r2SCAN+rVV10 run on tetragonal α-cristobalite SiO2(101) slab covered by 2.4 OSi(CH3)3 and 2.4 OH per nm², etch step (*O)Si(CH3)3 + HCl(g) → *OH + SiCl(CH3)3(g) (HCl breaking the last Si-O back bond), surface unit cell of 1.63 nm² (remark: not checked against measurements) finished: adsorption energy before reaction (negative if bound) = -0.48 eV, reaction energy (from the separated reactants to the separated products) = -0.01 eV, reaction energy (from the separated reactants to the adsorbed products, before desorption) = -0.48 eV, desorption energy of the gaseous product = 0.47 eV
B2GP-PLYP-D3(BJ)//ωB97X-D3(BJ) run on fragmentation of an isolated MoCl3(NH2) molecule into MoCl3⁻ and NH2 upon electron attachment (remark: not checked against measurements) finished: thermochemical threshold energy at 0 K = 0.75 eV
r²SCAN run on amorphous 2:3:1 indium-gallium-zinc oxide, O atom (bonded to 1 In, 1 Ga and 1 Zn; to 1 In, 1 Ga and 2 Zn without the defect; 2.38 Å from the defect) at interstitial H (charge -1; as H on metal; nearest metals Ga at 1.5 Å, Ga at 1.9 Å, Ga at 3.1 Å, Ga at 3.6 Å and In at 3.8 Å) (remark: not checked against measurements; a learned potential made the glass; usually not the lowest form at this charge; includes a lasting rearrangement of the glass; without the cell's charged background, about 0.2 eV higher per unit of positive charge; with the core hole its sign may differ) finished: initial-state O 1s binding-energy shift (relative to its element's mean in the defect-free film) = -0.06 eV, initial-state O 1s binding-energy shift (relative to the same atom without the defect) = -0.10 eV
ωB97M-V//r2SCAN+rVV10 run on Si(111) capped by a monolayer of H, one on each topmost Si, etch step (*Si)SiF3 → *SiF + SiF2(g) (SiF2 leaving), surface unit cell of 1.15 nm² (remark: r2SCAN+rVV10 missed its lab check on desorption) finished: reaction energy (to the separated products) = 2.03 eV, desorption energy of the gaseous product = 0.27 eV
PBEsol + Landauer transport run on O solute at the bcc Mo Σ7 (321)[-111] STGB, interstitial segregant, 5.38 atoms/nm² of boundary (remark: the same calculation in r2SCAN missed its lab check on pure metals' clean boundaries; may not be converged) finished: specific resistance added to the clean boundary's = 0.326 fΩ m², specific resistance = 1.06 fΩ m², mean electron reflection probability = 56.7 %, Landauer conductance per area = 0.5328 ×10¹⁵ S/m²
r²SCAN run on glassy InGaZnO4, In atom (bonded to 6 O at 2.14 to 2.38 Å), non-defective cell, melt-quench realization 6 (remark: such values missed their lab check, which had only other elements; a learned potential made the glass) finished: quadrupole coupling C_Q of ¹¹⁵In = -203 MHz, field-gradient asymmetry η = 0.24
ωB97M-V//ωB97X-D3(BJ) run on gaseous BF3(thf), name: trifluoro(tetrahydrofuran)boron finished: O 2p share of the orbital emptied by vertical ionization = 55 %, H 1s share of the orbital emptied by vertical ionization = 21 %, C 2p share of the orbital emptied by vertical ionization = 16 %, F 2p share of the orbital emptied by vertical ionization = 6 %, root-mean-square radius of the orbital emptied by vertical ionization = 1.6 Å
DD-PBE0 on HSE06 geometries run on α-Al2O3 (space group R-3c, No. 167), F_{O}–H_{i} pair, charge -1, spin 1/2, about C1 symmetry, nucleus: O with 4 Al at 1.84 to 2.13 Å, 2.13 Å from the atom with the most spin (remark: this charge is never the stable one) finished: isotropic ¹⁷O hyperfine coupling a = -79.0 MHz, axial ¹⁷O hyperfine coupling b (A∥ = a + 2b) = -6.26 MHz, quadrupole coupling eQVzz/h of ¹⁷O = 2.56 MHz, net spin on the atom (in its Voronoi cell) = 0.055 electrons
transition-state theory on ωB97M(2)//PBE0-D3(BJ) run on gas-phase reaction Sc(NMe2)3 + NH3 → Sc(NH2)(NMe2)2 + HNMe2 (remark: not checked against measurements; the saddle lies below the separated products; the reactants first form a complex; the barrier from the reactants' complex may be much higher) finished: log10 of the rate per molecule in s⁻¹ under 100 Pa of the co-reactant (400 °C) = 6.9
HSE06 on r2SCAN+rVV10 geometries run on Pca2₁ ZrO2 with 6.25% Gd on cation sites, compensated by vacancies on 1.56% of O sites, (001)-oriented film at +2% epitaxial strain, biaxial, one Zr30Gd2O63 special quasirandom structure, uniform switching in which polar layers become spacers and vice versa (remark: not checked against measurements; the path passes a structure below both polar states; may be too low, as this method's own top may lie elsewhere) finished: switching barrier = 5.3 meV per formula unit
r2SCAN ΔSCF on r2SCAN+rVV10 geometries run on (0001) surface of ruthenium with every fcc hollow occupied by one hydrogen atom, C atom (in C9H24NO3Si, which has no bond to the surface; bonded to 2 H, O and C; 3.9 Å above the adsorbate-free surface's top heavy atom) of reacted (3-aminopropyl)triethoxysilane (turned into C9H24NO3Si (with H from the slab, with no bond to the surface)), at a coverage of 0.63/nm² (remark: its lab check passed, but had no case like this; other products may be lower; the hole is probably overscreened in this small cell) finished: core-level C 1s binding energy (from the Fermi level, calibrated to one measured line) = 286.71 eV
HSE run on ordered Hf0.5Zr0.5O2 (space group Pc, No. 7), point defect Ga_{Hf}, μ_tot(q = -1) = 0 μB, μ_tot(q = -2) = 1 μB (remark: one charge is never the lowest (negative U); the host also self-traps holes; such energies were too low in their lab check) finished: vertical emission energy if radiative (hole capture at charge -2) = 4.07 eV
r2SCAN+rVV10 run on free-standing (110) film of 10 cation layers cut from zinc blende (F-43m) ZnO, bare slab, Miller indices for a 4.5 × 4.5 × 4.5 Å cell (remark: not checked against measurements) finished: surface energy (mean of both faces) = 1.34 J/m2, energy relative to the bulk wurtzite (P63mc) phase = 261.5 meV per cation, energy of the crystal that it was cut from relative to the bulk wurtzite (P63mc) phase = 17.1 meV per cation, magnitude of the difference between its faces' vacuum levels = 0.00 eV
transition-state theory with Eckart tunneling on ωB97M-V//ωB97X-D3(BJ) run on gas-phase ligand exchange between SiHCl3 and TiCl4 to form SiCl4 and TiHCl3 (remark: not checked against measurements) finished: log10 of the reaction probability per collision (100 °C, high-pressure limit) = -23.2, log10 of the reaction probability per collision (200 °C, high-pressure limit) = -19.4, log10 of the reaction probability per collision (300 °C, high-pressure limit) = -17.0, log10 of the reaction probability per collision (400 °C, high-pressure limit) = -15.3
ωB97M-V//ωB97X-D3(BJ) run on gaseous Ti(NEt2), name: (diethylamido)titanium (remark: not checked against measurements; a ground state's spin is unsure; not a one-electron transition, so may not be a spectrum's first strong band) finished: vertical ionization energy = 5.63 eV
r2SCAN+rVV10//rev-vdW-DF2 run on HCO adsorbed on IrAl(110) exposing both Al and Ir atoms (remark: the same calculation in rev-vdW-DF2 missed its lab check) finished: formation energy (against CH4(g), H2O(g) and H2(g)) = 1.19 eV
HSE06 on r2SCAN geometries run on amorphous 1:4:1 indium-gallium-zinc oxide, Ga atom (neighbours O at 1.83, 1.85, 1.86 and 1.86 Å; nearest metal Zn at 2.77 Å; 2.6 Å from the defect) at interstitial H (charge 0; as H on metal; nearest metals Zn at 1.7 Å, Ga at 2.1 Å, Ga at 2.6 Å, Ga at 2.7 Å and Ga at 3.1 Å) (remark: a learned potential made the glass; this form is never the stable one in HSE06) finished: net s spin on the atom (in its PAW sphere) = -0.001 electrons, net p spin on the atom (in its PAW sphere) = -0.003 electrons, net d spin on the atom (in its PAW sphere) = 0.000 electrons
ωB97M-V//ωB97X-D3(BJ) run on gaseous In(CF3)3, name: tris(trifluoromethyl)indium (remark: not checked against measurements) finished: vertical ionization energy = 11.16 eV, adiabatic ionization energy = 9.78 eV, vertical electron affinity = 1.39 eV, adiabatic electron affinity = 2.44 eV, anion vertical detachment energy = 3.49 eV
GGA-PBEsol run on charge-compensated wurtzite Ga0.75Sc0.25N with 4.17% of the cation sites and 4.17% of the N sites vacant, zero external stress, random alloy modelled by one Ga34Sc12N46 SQS (remark: not checked against measurements) finished: static permittivity perpendicular to c (at fixed strain) = 12.19, static permittivity along c (at fixed strain) = 14.14
r2SCAN+rVV10 run on HfO2 + 9.38 at.% Sr (cation basis), orthorhombic Pbca, antipolar, with 4.69% of O sites empty to balance the dopant charge, zero external stress, random alloy modelled by one Hf29Sr3O61 SQS finished: mean Bader charge of Sr = 1.60 e, mean Bader charge of Hf = 2.71 e, mean Bader charge of O = -1.37 e
scalar-relativistic LDA run on Li + V system (two neutral atoms in free space), lowest state found, E(AB) − E(A) − E(B) (remark: not checked against measurements) finished: interaction energy (0.07 Å apart) = 8778.5 eV, interaction energy (0.1 Å apart) = 5195.3 eV, interaction energy (0.125 Å apart) = 3662.8 eV, interaction energy (0.15 Å apart) = 2717.5 eV, interaction energy (0.2 Å apart) = 1634.7 eV, interaction energy (0.25 Å apart) = 1044.3 eV
HSE06 on r2SCAN geometries run on amorphous oxide of In and Zn in the atomic ratio 1:1, In atom (bonded to 6 O; 3.00 Å from the defect) at interstitial H (charge -1; as a hydroxyl; nearest metals Zn at 2.4 Å, Zn at 2.4 Å, Zn at 2.5 Å, In at 2.7 Å and In at 3.0 Å) (remark: such values missed their lab check, which had only other elements; a learned potential made the glass; it may ionize in a larger cell; metals trap two of the electrons, and in HSE06 such forms are almost never as stable as charge +1) finished: quadrupole coupling C_Q of ¹¹⁵In = -335 MHz
r2SCAN+rVV10 run on monoclinic (P21/c) HfO2 with Al on 3.12% of the cation sites and V on 3.12% of the cation sites, stress-free, one quasi-random Hf30AlVO64 cell finished: effective coordination number of O = 3.3, mean bond length of O = 2.101 Å
PBE0-D3(BJ)//ωB97X-D3(BJ) run on gas-phase EI fragmentation SiH(NSi2H6) + e⁻ → [Si(NSi2H6)]⁺ + H + 2e⁻ (remark: not checked against measurements) finished: thermochemical threshold energy at 0 K = 9.47 eV